Relaxed structures from a DFT study of these cases:
- an O vacancy with 2 N in place of 2 O beside it near the interface of amorphous HfO2 on amorphous Al2O3
- an O vacancy near the interface of amorphous HfO2 on amorphous Al2O3

They can include metastable forms and reference structures, such as a clean host or a free molecule. Learned potentials proposed many of the starting structures, and made any amorphous part.

A periodic cell (Al52Hf40N2O155), relaxed in r2SCAN:
249
Lattice="11 0 0 0 11 0 0 0 23.3476" pbc="T T T"
Al 3.279 7.152 -0.002
O 0.758 4.523 0.145
Hf 0.047 6.558 0.193
Hf 1.175 9.472 0.381
Hf 4.717 2.351 0.453
O 9.685 3.083 0.523
O 3.737 5.456 0.522
O 2.414 0.148 0.59
O 7.129 7.307 0.599
Hf 8.194 1.833 0.817
Hf 4.524 9.991 0.939
O 1.751 7.543 1.136
Hf 8.105 8.961 1.13
O 10.117 8.268 1.159
O 4.412 7.845 1.298
O 8.616 10.982 1.51
O 7.492 5.032 1.564
O 0.993 1.934 1.703
O 6.324 9.851 1.782
Hf 5.329 5.855 1.853
O 4.407 1.245 2.038
O 5.095 3.806 1.957
Hf 0.087 3.788 2.136
O 10.236 5.735 2.053
O 1.001 9.676 2.442
O 7.078 1.779 2.63
O 3.533 9.984 2.663
Hf 2.373 0.735 2.79
O 1.672 4.37 3.019
Hf 2.886 8.063 3.035
Hf 10.692 8.114 3.177
O 8.411 8.985 3.198
Hf 8.397 5.25 3.311
O 3.902 6.338 3.315
Hf 7.35 10.891 3.38
O 9.549 3.497 3.523
O 6.587 6.465 3.528
Hf 5.257 2.665 3.665
O 1.271 7.037 3.698
O 3.439 1.866 4.16
O 7.086 3.973 4.332
O 9.373 6.903 4.271
O 8.945 0.525 4.481
O 1.224 0.822 4.451
O 4.464 4.275 4.576
Hf 2.511 5.257 4.579
Hf 7.412 7.935 4.769
O 6.338 9.747 4.75
O 3.133 8.598 4.929
Hf 8.38 2.489 5.023
O 10.74 9.046 4.979
O 6.431 1.55 5.125
Hf 10.735 0.018 5.466
O 1.848 3.569 5.571
Hf 5.612 5.584 5.651
O 7.653 6.054 5.867
O 5.683 7.611 5.869
Hf 4.544 9.298 6.039
O 4.114 0.279 6.058
Hf 2.572 1.656 6.117
O 1.181 6.082 6.081
O 10.211 2.031 6.18
O 9.922 5.099 6.227
Hf 10.325 7.173 6.253
O 8.524 8.546 6.334
O 3.694 5.946 6.374
O 1.347 0.009 6.839
O 4.293 2.838 6.924
O 8.002 3.134 6.892
Hf 0.583 4.165 7.015
Hf 5.622 1.263 7.148
O 0.721 8.178 7.431
O 9.834 10.584 7.42
Hf 8.25 5.044 7.523
O 7.686 0.779 7.55
O 6.155 5.023 7.561
Hf 2.446 6.941 7.682
Hf 7.832 9.797 7.684
O 5.798 10.175 7.663
O 1.521 2.455 7.83
O 3.581 8.738 7.858
Hf 9.388 1.731 8.078
O 9.355 6.786 8.105
O 9.976 3.778 8.377
Hf 0.594 9.981 8.399
O 1.394 5.332 8.453
O 3.738 0.898 8.592
Hf 4.752 3.967 8.595
O 5.911 2.306 8.909
O 3.96 5.91 9.087
O 10.904 0.818 9.406
Hf 4.225 10.104 9.381
O 8.37 9.251 9.483
Hf 2.071 1.743 9.663
O 3.144 3.553 9.765
O 5.755 8.619 9.825
O 2.055 10.449 9.751
O 2.181 7.352 9.927
O 8.855 2.183 10.024
O 8.108 5.263 9.986
Hf 9.454 7.445 10.024
O 10.956 8.725 9.995
O 0.804 3.55 10.403
Hf 9.745 4.02 10.4
Hf 2.097 5.248 10.397
O 5.823 0.027 10.455
Hf 4.382 7.283 10.532
O 5.625 4.011 10.626
O 10.638 5.997 10.883
Hf 5.535 1.958 10.969
Hf 7.119 9.597 11.121
Al 6.779 5.125 11.239
O 3.619 9.092 11.153
O 3.629 1.486 11.259
Hf 10.075 0.953 11.395
Hf 1.53 9.014 11.392
O 6.015 6.686 11.552
O 1.157 1.46 11.701
O 8.384 7.759 11.689
O 8.198 0.221 11.826
O 3.418 6.049 11.835
O 10.928 10.162 12.104
Al 0.867 3.203 12.228
N 9.98 3.152 12.254
O 1.306 4.92 12.54
Al 0.099 6.199 12.639
Al 2.715 1.189 12.777
O 6.421 2.017 12.754
O 1.279 7.505 12.757
Al 7.158 7.115 12.908
N 7.295 5.053 13.021
O 6.607 8.999 12.966
O 2.116 10.401 13.163
Al 8.027 1.325 13.398
O 2.227 2.852 13.415
Al 2.925 6.526 13.482
O 9.837 0.816 13.621
Al 8.931 4.286 13.56
O 4.196 0.63 13.719
O 9.845 5.798 13.703
Al 0.321 10.672 13.852
O 3.575 8.138 14.008
Al 5.925 4.673 14.213
O 4.679 5.882 14.208
Al 3.558 9.946 14.237
O 8.569 2.772 14.434
O 7.045 0.361 14.537
Al 5.564 1.419 14.518
Al 6.839 9.6 14.638
O 6.797 7.309 14.741
Al 1.75 3.98 14.76
O 0.887 1.15 14.899
Al 10.255 2.099 14.909
O 5.556 3.151 15.02
O 2.211 5.727 14.983
Al 4.934 7.497 15.026
O 10.965 3.792 15.183
O 10.801 9.642 15.185
O 5.176 9.48 15.305
O 8.229 9.145 15.629
O 2.952 10.642 15.759
O 8.397 5.338 15.912
O 2.578 3.077 16.022
Al 8.222 7.266 15.97
Al 2.219 1.237 16.059
O 10.013 7.128 16.239
O 9.682 1.175 16.315
Al 10.25 5.24 16.297
Al 9.32 10.386 16.34
O 5.134 1.114 16.42
Al 0.103 8.475 16.483
O 4.36 7.282 16.688
Al 2.382 6.243 16.759
Al 5.56 2.852 16.873
Al 4.394 10.45 16.854
O 5.867 4.742 17.05
O 1.685 7.915 17.104
O 0.806 5.459 17.181
O 7.327 2.839 17.315
Al 7.643 4.655 17.352
Al 8.551 1.646 17.55
O 7.325 7.279 17.539
O 10.381 9.71 17.622
O 8.017 10.976 17.626
O 2.506 1.461 17.768
Al 2.645 3.306 17.806
Al 5.61 7.753 17.849
O 9.725 4.376 17.919
O 5.587 9.55 17.946
O 3.208 5.178 17.95
O 3.087 10.085 18.201
O 4.417 3.118 18.423
Al 4.919 5.032 18.496
Al 2.194 8.674 18.628
Al 6.985 10.225 18.785
O 1.243 3.497 18.908
Al 0.262 4.985 18.876
O 9.164 2.05 19.131
O 7.73 5.149 19.083
O 5.367 6.665 19.211
Al 10.728 10.372 19.23
Al 2.693 0.481 19.291
Al 7.988 6.978 19.308
O 9.691 7.03 19.537
O 0.87 0.635 19.596
Al 8.915 3.855 19.571
O 7.571 8.826 19.618
O 0.76 9.004 19.637
O 1.12 6.252 19.855
O 3.093 7.916 19.918
O 6.721 0.45 20.103
Al 1.022 2.322 20.22
O 2.777 1.983 20.313
Al 4.021 3.201 20.346
O 5.392 4.466 20.251
Al 0.043 7.577 20.409
O 9.457 10.759 20.375
Al 8.298 1.306 20.538
O 10.372 4.196 20.532
O 3.808 10.639 20.567
Al 2.68 6.294 20.715
O 7.909 3.083 20.877
Al 5.71 6.103 21.015
O 3.013 4.528 21.093
O 7.285 6.938 21.105
Al 3.978 8.883 21.162
Al 5.299 0.334 21.281
Al 7.232 8.676 21.337
O 5.117 2.264 21.399
Al 6.428 3.501 21.64
O 5.656 9.383 21.646
O 4.317 6.987 21.729
O 0.502 2.396 21.939
O 0.082 8.098 22.139
Al 9.568 10.618 22.125
O 8.512 1.013 22.311
Al 10.389 3.859 22.344
O 1.926 6.336 22.361
O 6.335 5.088 22.45
O 8.417 9.318 22.474
O 9.437 5.527 22.716
O 3.074 8.97 22.774
Al 2.51 4.564 22.869
O 0.083 10.942 22.925
O 5.155 0.45 23.055
O 2.838 2.806 23.235
Al 1.366 1.543 23.312
O 6.662 2.727 23.299
Al 7.754 5.779 23.278

A periodic cell (Al52Hf40N2O155, charge +5, net moment 1 μB), relaxed in r2SCAN:
249
Lattice="11 0 0 0 11 0 0 0 23.3476" pbc="T T T"
O 6.616 2.73 -0.002
Al 3.35 7.127 0.046
O 0.771 4.475 0.146
Hf 0.104 6.516 0.226
Hf 1.22 9.441 0.329
Hf 4.697 2.235 0.44
O 9.673 3.096 0.511
O 2.452 0.115 0.595
O 3.804 5.411 0.558
O 7.156 7.227 0.649
Hf 8.183 1.845 0.796
Hf 8.129 8.906 1.044
Hf 4.529 9.977 1.023
O 10.133 8.219 1.137
O 1.822 7.583 1.219
O 4.448 7.756 1.413
O 8.609 10.979 1.46
O 7.534 4.948 1.565
O 0.939 1.869 1.659
Hf 5.482 5.758 1.749
O 6.355 9.767 1.745
O 4.466 1.068 2.038
O 5.081 3.718 2.025
O 10.248 5.661 2.043
Hf 0.048 3.704 2.095
O 0.934 9.806 2.371
Hf 2.262 0.615 2.731
O 7.092 1.764 2.666
O 1.722 4.335 2.843
O 3.513 9.858 2.823
Hf 3.046 7.906 3.087
Hf 10.794 8.177 3.103
O 8.489 9.014 3.127
Hf 8.473 5.283 3.311
Hf 7.425 10.856 3.259
O 6.654 6.5 3.425
O 9.534 3.494 3.544
O 4.098 6.183 3.507
Hf 5.227 2.48 3.618
O 1.365 7.009 3.62
O 3.353 1.779 4.059
O 9.469 6.966 4.182
O 7.037 4.042 4.327
O 1.121 0.836 4.396
Hf 2.436 5.133 4.426
O 8.876 0.543 4.511
O 6.305 9.803 4.64
O 4.378 4.073 4.664
Hf 7.462 8.007 4.67
O 10.84 9.076 4.914
Hf 8.345 2.523 5.019
O 6.373 1.659 5.227
Hf 5.718 5.635 5.324
O 3.127 8.262 5.259
Hf 10.657 0.033 5.436
O 1.693 3.553 5.459
O 7.752 6.135 5.678
O 5.714 7.634 5.756
O 1.218 6.113 5.898
Hf 2.441 1.634 5.959
Hf 4.667 9.397 5.983
O 4.057 0.313 6.079
O 10.196 2.035 6.136
Hf 10.309 7.27 6.136
O 8.563 8.75 6.153
O 10.003 5.203 6.296
O 3.815 5.718 6.466
O 4.144 2.891 6.607
O 1.32 0.039 6.802
O 8.128 3.242 6.901
Hf 0.685 4.287 7.024
Hf 5.573 1.371 7.144
Hf 2.548 7.253 7.058
O 6.188 5.124 7.283
O 0.754 8.236 7.335
O 9.829 10.692 7.425
Hf 8.262 5.174 7.466
O 7.623 0.903 7.622
Hf 7.871 9.912 7.606
O 5.822 10.181 7.599
O 1.614 2.531 7.791
O 9.289 7.076 7.902
O 3.639 8.806 7.853
Hf 9.399 1.832 8.03
Hf 4.483 4.424 8.034
O 1.795 5.5 8.302
O 10.191 3.811 8.417
Hf 0.581 10.011 8.366
O 5.784 2.87 8.605
O 3.935 1.025 8.683
O 10.959 0.898 9.395
O 8.38 9.443 9.431
Hf 4.25 10.122 9.428
O 4.227 5.955 9.457
Hf 2.011 1.75 9.641
O 3.371 3.497 9.63
O 8.325 5.418 9.584
O 2.075 10.485 9.673
Hf 9.411 7.459 9.87
O 0.023 8.705 9.933
O 8.896 2.271 9.998
O 5.732 8.636 10.045
Hf 2.321 5.28 10.234
Hf 9.653 4.138 10.315
O 5.825 0.231 10.392
Hf 5.064 2.223 10.388
O 0.922 3.742 10.545
O 2.287 7.29 10.506
O 10.524 6.054 10.903
Hf 4.446 7.352 10.925
Hf 7.155 9.809 11.057
O 3.417 1.373 11.17
O 3.613 9.242 11.226
Hf 10.107 0.971 11.347
O 8.282 7.916 11.422
Hf 1.512 9.036 11.401
O 5.274 3.692 11.58
O 1.07 1.544 11.755
O 8.152 0.466 11.88
O 5.947 6.53 12.131
O 10.877 10.194 12.105
O 3.437 5.737 12.163
N 9.992 3.096 12.29
Al 0.885 3.336 12.308
Al 10.707 6.283 12.649
Al 5.168 5.006 12.712
Al 2.67 1.218 12.764
Al 7.397 7.317 12.845
O 0.946 7.572 12.873
O 6.813 9.106 12.934
O 0.909 5.026 13.065
O 8.972 6.093 13.239
O 2.099 10.404 13.221
Al 8.121 1.373 13.423
O 2.259 2.951 13.408
O 6.668 2.568 13.5
O 9.111 3.118 13.514
Al 2.398 6.589 13.474
O 4.24 0.659 13.6
O 9.867 0.871 13.714
N 6.58 4.023 13.842
O 3.514 8.011 13.847
Al 0.317 10.644 13.862
Al 8.322 4.663 14.075
Al 3.621 9.93 14.209
Al 5.55 1.475 14.393
O 4.731 5.582 14.426
O 6.995 0.423 14.505
Al 6.821 9.654 14.604
O 6.88 7.192 14.655
Al 1.691 4.102 14.755
O 0.993 1.109 14.938
Al 4.892 7.382 14.9
Al 10.493 2.092 14.959
O 2.187 5.81 15.087
O 5.17 9.318 15.114
O 10.762 9.64 15.194
O 10.95 3.808 15.285
Al 5.483 4.32 15.38
O 8.182 9.2 15.635
O 5.135 2.575 15.716
O 8.492 5.029 15.793
O 3.233 10.779 15.773
Al 8.209 7.398 15.917
O 2.47 3.15 16.041
Al 2.333 1.299 16.082
O 9.98 7.049 16.093
O 9.575 1.304 16.228
Al 10.312 5.166 16.435
Al 9.311 10.425 16.365
Al 0.073 8.437 16.484
O 4.298 7.16 16.572
Al 2.427 6.267 16.832
O 5.912 4.855 17.007
O 1.651 7.911 17.14
Al 4.308 10.243 17.125
O 0.804 5.499 17.313
Al 5.567 2.232 17.445
Al 7.704 4.679 17.417
O 7.277 2.825 17.454
O 7.389 7.049 17.451
O 5.434 0.535 17.641
Al 8.583 1.673 17.624
O 10.366 9.686 17.608
O 8.073 10.999 17.627
Al 5.61 7.473 17.74
O 2.648 1.496 17.781
Al 2.611 3.346 17.835
O 9.626 4.403 17.942
O 5.534 9.184 17.884
O 3.258 5.115 17.953
O 2.931 10.031 18.243
O 4.46 3.102 18.557
Al 4.954 4.916 18.574
Al 6.768 10.3 18.605
Al 2.097 8.608 18.723
O 1.192 3.492 18.919
Al 0.23 5.018 19.007
O 9.207 2.07 19.185
O 7.663 5.122 19.151
O 5.356 6.557 19.192
Al 10.693 10.354 19.231
Al 2.692 0.472 19.317
Al 8.008 6.993 19.297
O 7.58 8.871 19.437
O 0.857 0.624 19.506
O 9.727 6.932 19.498
Al 8.862 3.851 19.652
O 0.678 8.978 19.693
O 1.139 6.25 19.958
O 3.082 7.894 19.969
O 6.726 0.424 20.109
Al 0.978 2.281 20.199
O 2.731 1.961 20.35
O 5.373 4.434 20.359
O 9.463 10.77 20.394
Al 8.287 1.266 20.549
Al 3.97 3.172 20.472
O 10.339 4.236 20.545
Al 0.011 7.543 20.466
O 3.806 10.618 20.558
Al 2.705 6.289 20.803
O 7.873 3.043 20.915
Al 5.762 6.11 21.028
O 7.299 7.01 21.04
O 2.983 4.511 21.154
Al 7.278 8.768 21.168
Al 4.014 8.864 21.169
Al 5.316 0.279 21.277
O 5.088 2.224 21.477
O 5.692 9.376 21.566
Al 6.402 3.495 21.682
O 4.351 6.96 21.755
O 0.466 2.376 21.914
Al 9.59 10.631 22.135
O 0.146 8.071 22.182
O 8.512 1.006 22.329
Al 10.414 3.851 22.335
O 8.444 9.296 22.415
O 6.41 5.112 22.477
O 1.976 6.323 22.465
O 9.501 5.543 22.71
O 3.173 8.945 22.833
Al 2.531 4.527 22.932
O 0.139 10.934 22.884
O 5.168 0.362 23.063
Al 1.346 1.498 23.269
O 2.83 2.755 23.258
Al 7.844 5.74 23.301

A periodic cell (Al52Hf40N2O155, charge +6), relaxed in r2SCAN:
249
Lattice="11 0 0 0 11 0 0 0 23.3476" pbc="T T T"
Al 7.852 5.721 0.023
Al 3.319 7.176 0.043
O 0.772 4.505 0.144
Hf 0.081 6.542 0.252
Hf 1.224 9.481 0.332
Hf 4.707 2.244 0.44
O 9.682 3.113 0.527
O 3.775 5.468 0.543
O 2.462 0.146 0.588
O 7.144 7.229 0.655
Hf 8.2 1.854 0.827
Hf 4.523 10.002 1.046
O 10.104 8.246 1.14
Hf 8.096 8.924 1.061
O 1.808 7.607 1.181
O 4.425 7.84 1.364
O 8.604 10.983 1.471
O 7.518 4.944 1.602
O 0.965 1.904 1.655
Hf 5.432 5.794 1.769
O 6.343 9.792 1.787
O 5.085 3.736 1.916
O 4.458 1.102 2.033
O 10.21 5.648 2.019
Hf 0.052 3.726 2.106
O 0.952 9.839 2.359
Hf 2.307 0.674 2.744
O 7.119 1.801 2.672
O 1.736 4.38 2.816
O 3.516 9.912 2.849
Hf 2.954 7.975 3.067
Hf 10.728 8.297 3.121
O 8.47 9.042 3.144
Hf 8.476 5.291 3.326
Hf 7.4 10.892 3.29
O 4.024 6.316 3.407
O 6.631 6.498 3.44
O 9.554 3.501 3.55
Hf 5.234 2.602 3.621
O 1.262 7.113 3.604
O 3.394 1.83 4.08
O 9.451 6.995 4.165
O 7.064 4.037 4.332
O 1.167 0.849 4.402
Hf 2.527 5.111 4.391
O 8.895 0.555 4.511
O 4.444 4.2 4.513
Hf 7.448 8.002 4.677
O 6.319 9.814 4.689
O 10.807 9.136 4.949
Hf 8.353 2.53 5.001
O 6.374 1.656 5.193
Hf 5.715 5.612 5.326
O 3.107 8.276 5.26
Hf 10.689 0.093 5.439
O 1.743 3.548 5.444
O 7.76 6.134 5.672
O 5.701 7.621 5.763
O 1.241 6.098 5.851
Hf 2.498 1.663 5.987
Hf 4.675 9.378 5.982
O 4.062 0.286 6.079
O 10.234 2.076 6.136
Hf 10.331 7.258 6.096
O 10.005 5.186 6.225
O 8.555 8.718 6.172
O 3.82 5.684 6.484
O 4.129 2.807 6.735
O 1.344 0.064 6.833
O 8.136 3.231 6.888
Hf 0.672 4.275 6.961
Hf 2.552 7.238 6.999
Hf 5.565 1.367 7.095
O 6.206 5.079 7.272
O 0.765 8.232 7.318
Hf 8.276 5.169 7.433
O 9.838 10.704 7.417
O 7.632 0.898 7.572
Hf 7.872 9.918 7.578
O 5.814 10.158 7.628
O 1.589 2.55 7.816
O 9.353 7.036 7.88
O 3.63 8.77 7.872
Hf 9.39 1.842 8.005
Hf 4.515 4.339 8.013
O 1.724 5.529 8.288
Hf 0.579 9.997 8.334
O 10.175 3.838 8.386
O 5.839 2.812 8.608
O 3.911 0.983 8.738
O 10.954 0.896 9.407
O 8.399 9.445 9.412
Hf 4.246 10.076 9.394
O 4.208 5.949 9.485
Hf 2.014 1.733 9.623
O 3.376 3.489 9.635
O 8.311 5.449 9.561
O 2.052 10.459 9.692
Hf 9.407 7.442 9.836
O 0.034 8.69 9.945
O 8.884 2.277 9.972
Hf 2.307 5.262 10.146
O 5.741 8.608 10.094
Hf 5.08 2.131 10.331
Hf 9.636 4.159 10.272
O 5.834 0.186 10.4
O 0.902 3.777 10.559
O 2.27 7.229 10.683
O 10.479 6.068 10.947
Hf 4.426 7.345 10.938
Hf 7.188 9.799 11.025
O 3.402 1.406 11.207
O 3.598 9.235 11.211
Hf 10.09 1.018 11.308
O 8.23 7.87 11.362
Hf 1.494 9.06 11.382
O 5.469 3.625 11.453
O 1.024 1.569 11.782
O 8.149 0.516 11.917
O 10.841 10.228 12.139
N 9.948 3.162 12.231
O 3.469 5.644 12.229
O 5.894 6.519 12.214
Al 0.82 3.372 12.304
Al 5.126 4.915 12.498
Al 10.677 6.33 12.675
Al 2.626 1.27 12.763
Al 7.396 7.322 12.822
O 6.927 9.118 12.938
O 0.928 7.599 12.953
O 8.86 3.248 13.245
O 0.855 5.063 13.162
O 2.107 10.409 13.224
O 8.926 6.168 13.293
Al 8.118 1.504 13.402
O 2.21 2.987 13.385
Al 2.401 6.594 13.403
O 4.154 0.787 13.723
O 6.524 2.747 13.733
O 9.863 1.011 13.811
N 6.455 4.168 13.816
O 3.59 7.969 13.805
Al 0.312 10.656 13.853
Al 8.245 4.739 14.091
Al 3.633 9.996 14.191
O 5.122 4.577 14.331
O 6.996 0.561 14.492
Al 5.495 1.55 14.534
Al 6.906 9.805 14.534
Al 1.673 4.111 14.688
O 6.823 7.144 14.654
Al 5.025 7.65 14.857
O 1.108 1.091 14.961
O 2.486 5.708 15.006
O 5.249 9.431 14.956
Al 10.611 2.007 15.119
O 10.757 9.669 15.209
O 10.981 3.739 15.313
O 8.176 9.22 15.604
O 8.514 4.931 15.797
O 3.291 10.681 15.838
O 2.696 3.214 15.949
Al 8.184 7.428 15.9
Al 2.498 1.263 16.028
O 5.045 2.404 15.992
Al 4.476 4.165 16.022
O 9.956 7.038 16.079
O 9.703 1.246 16.381
Al 10.296 5.138 16.433
O 4.401 7.082 16.402
Al 9.322 10.405 16.399
Al 0.068 8.429 16.47
Al 2.436 6.279 16.734
O 5.861 4.745 17.041
O 1.686 7.909 17.094
O 0.852 5.498 17.21
Al 4.252 10.244 17.287
Al 7.639 4.603 17.356
O 7.38 7.015 17.42
O 7.313 2.759 17.538
Al 5.631 2.139 17.649
O 3.43 4.968 17.56
O 10.345 9.625 17.631
O 8.034 10.978 17.611
O 2.623 1.5 17.738
Al 8.63 1.623 17.7
Al 5.611 7.401 17.698
O 5.516 9.12 17.817
O 5.39 0.467 17.883
Al 2.599 3.288 17.875
O 9.675 4.403 17.955
O 2.833 10.044 18.299
O 4.451 3.087 18.65
Al 6.757 10.261 18.631
Al 5.089 4.856 18.673
Al 2.048 8.578 18.741
O 1.196 3.554 18.888
Al 0.195 5.074 18.99
O 7.631 5.085 19.083
O 9.275 2.056 19.236
O 5.274 6.535 19.163
Al 10.68 10.351 19.248
Al 8.021 6.956 19.27
Al 2.633 0.494 19.367
O 7.604 8.839 19.4
O 0.811 0.661 19.494
O 9.758 6.826 19.462
Al 8.871 3.849 19.644
O 0.641 8.963 19.703
O 1.19 6.296 19.865
O 3.094 7.924 19.955
O 6.767 0.418 20.129
Al 0.892 2.341 20.194
O 2.664 2.013 20.324
O 5.389 4.444 20.422
O 9.447 10.739 20.406
Al 3.937 3.172 20.547
O 10.368 4.223 20.534
Al 10.995 7.518 20.475
Al 8.309 1.267 20.591
O 3.794 10.67 20.561
Al 2.715 6.337 20.819
O 7.868 3.05 20.89
O 7.288 6.996 20.979
O 2.975 4.556 21.126
Al 5.754 6.119 21.101
Al 7.285 8.758 21.145
Al 3.998 8.906 21.163
Al 5.334 0.285 21.282
O 5.093 2.217 21.471
O 5.69 9.376 21.476
Al 6.424 3.493 21.712
O 4.338 6.985 21.753
O 0.454 2.397 21.926
O 0.078 8.061 22.167
Al 9.583 10.612 22.155
O 8.551 1.02 22.346
Al 10.412 3.873 22.36
O 1.946 6.358 22.435
O 8.405 9.299 22.419
O 6.429 5.118 22.503
O 9.486 5.542 22.699
O 3.139 8.982 22.791
Al 2.521 4.566 22.933
O 0.142 10.943 22.864
O 5.2 0.345 23.06
O 2.849 2.788 23.208
Al 1.359 1.529 23.27
O 6.641 2.703 23.329
